r2SCAN+rVV10 gives a single Ni adatom on the Nb(100) surface an adatom–surface-atom exchange energy of 0.761 eV.